DFT results

tetragonal In1 Nb8 (110) surface (space group No. 139), 6.9 Å thin film by r2SCAN+rVV10 => D(E) averaged from about 0.2 eV below to about 0.2 eV above EF 1.382 states/eV per atom
IrRh2Pt (space group P4/mmm), (110) surface, 3.8 Å film by r2SCAN+SOC => D(E) averaged from about 0.2 eV below to about 0.2 eV above EF 1.860 states/eV per atom